w-AlN with 6.25% O on the anion sublattice and 2.08% compensating vacancies on the cation sublattice ((0001) film at +1% biaxial strain, Al47N45O3 cell, single domain) was studied in r2SCAN (remark: not checked against measurements), where its elastic constant C11 equals 372 GPa, its elastic constant C12 equals 118 GPa, its elastic constant C13 equals 102 GPa, its elastic constant C33 equals 337 GPa and its elastic constant C44 equals 121 GPa.
Within HSE06, polar o-ZrO2 co-doped on the cation sublattice with La (3.12%) and Nb (3.12%) (zero stress, single Zr30LaNbO64 SQS, single domain, axis 1 ∥ long axis, axis 3 ∥ P (fluorite reference)) (remark: not checked against measurements) is found to have an elastic constant C11 of 315 GPa, an elastic constant C22 of 391 GPa, an elastic constant C33 of 382 GPa, an elastic constant C23 of 129 GPa, an elastic constant C13 of 90 GPa and an elastic constant C12 of 122 GPa.
magnesium- and hafnium-codoped wurtzite AlN, with 8.33% and 8.33% of cation sites occupied, respectively ((0001) film, -3% biaxial strain, one Al40Mg4Hf4N48 SQS, single-domain) was studied in LDA (remark: not checked against measurements), where its elastic constant C11 equals 391 GPa, its elastic constant C12 equals 182 GPa, its elastic constant C13 equals 128 GPa, its elastic constant C33 equals 376 GPa and its elastic constant C44 equals 86 GPa.
Within r²SCAN+rVV10, Zr-substituted wurtzite Al0.75Sc0.25N (cation-site fraction 6.25%) with compensating cation vacancies (cation-site fraction 2.08%) ((0001) film, +2% biaxial strain, one Al32Sc12Zr3N48 SQS, single-domain) (remark: not checked against measurements) is found to have an elastic constant C11 of 285 GPa, an elastic constant C12 of 138 GPa, an elastic constant C13 of 125 GPa, an elastic constant C33 of 176 GPa and an elastic constant C44 of 118 GPa.
Within PBEsol, zinc- and tantalum-codoped wurtzite AlN, with 16.7% and 8.33% of cation sites occupied, respectively (fully relaxed, single Al36Zn8Ta4N48 SQS, single domain) (remark: not checked against measurements) is found to have an elastic constant C11 of 326 GPa, an elastic constant C12 of 134 GPa, an elastic constant C13 of 112 GPa, an elastic constant C33 of 300 GPa and an elastic constant C44 of 91 GPa.
polar Pca2₁ Hf0.5Zr0.5O2 containing Be on 6.25% of cation sites together with compensating O-site vacancies on 3.12% of O sites (zero stress, single Hf15Zr15Be2O62 SQS, single domain, axis 1 ∥ long axis, axis 3 ∥ P (fluorite reference)) was studied in HSE06 (remark: not checked against measurements), where its elastic constant C11 equals 314 GPa, its elastic constant C22 equals 383 GPa, its elastic constant C33 equals 397 GPa, its elastic constant C23 equals 129 GPa, its elastic constant C13 equals 101 GPa and its elastic constant C12 equals 122 GPa.
Y-doped wurtzite GaN with Y on 16.7% of cation sites ((0001) film, -2% biaxial strain, one Ga40Y8N48 SQS, single-domain) was studied in r2SCAN (remark: not checked against measurements), where its elastic constant C11 equals 306 GPa, its elastic constant C12 equals 149 GPa, its elastic constant C13 equals 120 GPa, its elastic constant C33 equals 318 GPa and its elastic constant C44 equals 68 GPa.
Within r2SCAN, wurtzite AlN with Sc on 41.7% of the cation sites ((0001) film at -2% biaxial strain, one quasi-random Al28Sc20N48 cell, single domain) (remark: not checked against measurements) is found to have an elastic constant C11 of 311 GPa, an elastic constant C12 of 157 GPa, an elastic constant C13 of 138 GPa, an elastic constant C33 of 234 GPa and an elastic constant C44 of 84 GPa.